First-principles data

We ran binary-encounter-Bethe (BEB) theory on G0W0 levels//ωB97X-D3(BJ) on gaseous Ru(CO)4(NCMe) (name: (acetonitrile)tetracarbonylruthenium) (remark: not checked against measurements) and found that its peak total electron-impact ionization cross section is 25.4 Å² and its electron energy at the peak of the ionization cross section is 84 eV.